Computed values

At the r²SCAN level, C incorporated on the O sublattice neighboring Si incorporated on the Hf sublattice in monoclinic hafnium(IV) oxide [P2$_{1}$/c] shows a metastable (4+/5+) defect level above the top of the valence band of 0.30 eV, a metastable (+/2+) defect level above the top of the valence band of 2.45 eV, a metastable (0/+) defect level above the top of the valence band of 2.81 eV, a metastable (−/0) defect level above the top of the valence band of 2.44 eV and a metastable (2−/−) defect level above the top of the valence band of 2.64 eV.